Calculated properties

| formula | space group | system | functional | work function [eV] |
|---|---|---|---|---|
| rock-salt YTe | Fm-3m | (110) surface, ending in YTe over YTe | r²SCAN+rVV10 | 3.08 |